First-principles data

We ran DFT (PBEsol) on ordered Hf1.5Zr0.5BiP (P3m1) and found that its elastic constant C33 is 195.9 GPa, its elastic constant C44 is 110.5 GPa and its Poisson's ratio (Hill average) is 0.263.

When Hf2Pt2AlSb (110) (I-42d) (6.6 Å thick) is calculated with HISS+SOC, the theoretical band gap is 0.0 eV.

When Ca2AgIn (100) (Pmma) (10.5 Å thick) is calculated with DFT (PBEsol), the theoretical band gap is 0.0 eV.

When a sheet of Pd3NiSe8 (C2/m) (1 layer) is calculated with DFT (r2SCAN), the electron affinity is 4.9 eV.

When Sc substituting for Pd in PdSe2 (Pa-3) (1 in 8) is calculated with r2SCAN+SOC, the density of states within about 0.4 eV of the Fermi level is 0.574 states/eV per atom.

We ran DFT (LDA) on the neutral Vac_Y defect (14-fold site) in Y4C2Te (P2_1/m) (28 atoms/cell) and found that its density of states within about 0.4 eV of the Fermi level is 0.465 states/eV per atom.

We ran r2SCAN+rVV10 on a free-standing 2D crystal of MoVSeTe3 (C2/m) (2 monolayers) and found that its density of states within about 0.2 eV of the Fermi level is 0.608 states/eV per atom.

We ran BEEF-vdW on MgZn6Ga2 (010) (Immm) (14.9 Å thick) and found that its density of states within about 0.2 eV of the Fermi level is 0.298 states/eV per atom.

We ran DFT (PBEsol) on the Zr_Ta defect in TaNb2Mo3 (Cmm2) (on 1 of 4 sublattice sites) and found that its density of states within about 0.4 eV of the Fermi level is 0.757 states/eV per atom.

When MgCoAs (Pnma) is calculated with DFT (PBEsol), the bulk modulus is 122 GPa.

When FeCo4Ni3 (11-20) (R3m) (6.1 Å thick) is calculated with MACE-MPA-0 (machine-learned potential), the surface energy is 2.5 J/m2.

We ran optB88-vdW on Ti8Cd3Cu (C2/m) (remark: doubtful: it includes the strain energy of another functional's geometry) and found that its formation energy is -0.1 eV/atom.

We ran mBEEF on Cu2Al (001) (Cmcm) (4.2 Å thick) and found that its work function is 4.9 eV.

When MnPdAl2 (P4/mmm) is calculated with MGGAC, the density of states within about 0.4 eV of the Fermi level is 0.338 states/eV per atom, the spin polarisation near the Fermi level is 3.26 % and the largest spin moment on one atom is 3.364 μB.

When P substituting for S (next to 2 Hf and 1 Sb) in a sheet of HfSbS4 (1 in 24) is calculated with DFT (r2SCAN), the work function is 6.0 eV.

When the neutral Ga_La defect in LaCoGa6 (P4/mmm) (32-atom cell, chemical potentials of the pure elements) is calculated with r2SCAN+rVV10 (remark: doubtful: the cell's symmetry or starting geometry may have kept it from a lower structure), the formation energy is 4.3 eV.